Simulation summary

TaPd2 (Cmcm) by PBEsol+DMFT → long-time d-shell moment in the paramagnet (maximum over sites) 0.011 μB, maximum instantaneous local moment of a d shell 0.815 μB, m*/m_band 1.013
rhombohedral RbCrF6 (No. 148), -3.6% biaxial strain in the (0001) plane, other dimensions held by PBEsol+DMFT → long-time d-shell moment in the paramagnet (maximum over sites) 0.995 μB, maximum instantaneous local moment of a d shell 1.662 μB